Computed values

GaIn2ScO6 (#146), -2% [1-100] uniaxial strain; GGA-PBE (remark: doubtful); hole effective mass mh* harmonically averaged over directions: 1.835 mₑ
SnZnCs6S6 (#8); GGA-PBE (remark: doubtful); hole effective mass mh* harmonically averaged over directions: 6.327 mₑ
ordered Ga0.75Al0.25P (#38); PBE+D3 (remark: doubtful: the cell isn't fully relaxed); hole effective mass mh* harmonically averaged over directions: 0.231 mₑ
RbLiTa2O6 (Fm-3m), at 5 GPa; AM05 (remark: doubtful); hole effective mass mh* harmonically averaged over directions: 1.445 mₑ
LiAg3O2 (Ibam), +3.38% shear strain between [010] and [001]; GGA-PBE; hole effective mass mh* harmonically averaged over directions: 0.522 mₑ
ordered Sc0.6In0.2Al0.2N (#8), (100)-plane biaxial strain: +2.4%; GGA-PBEsol; hole effective mass mh* harmonically averaged over directions: 0.590 mₑ
ZrGeO4 (#65); GGA-PBE; hole effective mass mh* harmonically averaged over directions: 1.716 mₑ
cubic SrHfO3 (Pm-3m); GGA-PBEsol (remark: doubtful); hole effective mass mh* harmonically averaged over directions: 1.209 mₑ
ordered Sn0.5Si0.5O2 (#216); AM05 (remark: doubtful); hole effective mass mh* harmonically averaged over directions: 2.207 mₑ
LiNa2S3 (#38), (001) plane strained biaxially by +2%, remaining dimensions unchanged; r²SCAN; hole effective mass mh* harmonically averaged over directions: 0.915 mₑ
ordered Ga0.4Al0.6As (#119), (001)-plane biaxial strain: -0.8%; GGA-PBE; hole effective mass mh* harmonically averaged over directions: 0.163 mₑ; ΔE vs. the undeformed cell: 1.087 meV per atom; mean in-plane stress (negative in compression): -0.879 GPa
GeSiN2O (#4), (001) plane strained biaxially by +2.4%, remaining dimensions unchanged; GGA-PBE; hole effective mass mh* harmonically averaged over directions: 4.290 mₑ; ΔE vs. the undeformed cell: 12.55 meV per atom; mean in-plane stress (negative in compression): 6.247 GPa
GaSe, sheet; GGA-PBEsol; hole effective mass mh* harmonically averaged over directions: 3.224 mₑ; average two-dimensional elastic modulus E2D: 71.16 N/m
HgMgSeTe (Pmm2); GGA-PBEsol; hole effective mass mh* harmonically averaged over directions: 0.148 mₑ
Zn2CdMg3O6 (#156); r²SCAN; hole effective mass mh* harmonically averaged over directions: 1.276 mₑ
nitratine (NaNO3) (#167); PBEsol+D3(BJ) (remark: doubtful); hole effective mass mh* harmonically averaged over directions: 6.746 mₑ
ordered Hf0.75Zr0.25O2 (#1), (001)-plane biaxial strain: -0.75%; GGA-PBE; hole effective mass mh* harmonically averaged over directions: 1.963 mₑ; ΔE vs. the undeformed cell: 1.893 meV per atom; mean in-plane stress (negative in compression): -3.258 GPa
Ag2BaGeS4 (#121), (001)-plane biaxial strain: +2%; LAK; hole effective mass mh* harmonically averaged over directions: 0.592 mₑ; ΔE vs. the undeformed cell: 4.802 meV per atom; mean in-plane stress (negative in compression): 1.540 GPa
YScAlN3 (Amm2); mBJ (remark: doubtful); hole effective mass mh* harmonically averaged over directions: 0.521 mₑ
ZnGeCl6 (R-3), on the lattice of ZnSnCl6; r2SCAN+D3(BJ); hole effective mass mh* harmonically averaged over directions: 2.215 mₑ
PbMgSeTe (P3m1); GLLB-SC; hole effective mass mh* harmonically averaged over directions: 0.497 mₑ
GeSi7 (R3m), +1.5% uniaxial strain along [0001]; GFN1-xTB (tight binding) (remark: doubtful: the gap is so narrow that the bands may be inverted); hole effective mass mh* harmonically averaged over directions: 0.293 mₑ
Mn2SO4 (#13); revPBE; hole effective mass mh* harmonically averaged over directions: 0.561 mₑ; maximum spin magnetic moment on a single atom: 4.351 μB
ordered Ba0.5Ca0.5TiO3 (#123), uniaxial strain ∥ [001]: +2%, transverse dimensions constant; GGA-PBEsol (remark: doubtful); hole effective mass mh* harmonically averaged over directions: 1.181 mₑ